Simulation summary

1. Ti$_{2}$Te$_{3}$ (space group R$\bar{3}$), P replacing Te (P$_{Te}$), site fraction 1/18: r²SCAN+SOC electronic density of states near the Fermi level (within about 0.4 eV) 0.713 states/eV per atom
2. RhAl$_{5}$ (space group I4/mcm): r²SCAN electronic density of states near the Fermi level (within about 0.4 eV) 0.289 states/eV per atom
3. Hf4FeCu3 (space group Pmmm), Pd substituting for Cu (next to 4 Cu, 2 Fe and 8 Hf), 1 in 12: r²SCAN+SOC (remark: doubtful: the cells may differ in a second way, such as a distortion that only some of them made, so their differences needn't come from the stated change) electronic density of states near the Fermi level (within about 0.4 eV) 0.713 states/eV per atom
4. MgAl$_{2}$ (space group Fddd), Zn replacing Al (Zn$_{Al}$) (next to 8 Al and 4 Mg), site fraction 1/16: HSE06 electronic density of states near the Fermi level (within about 0.4 eV) 0.363 states/eV per atom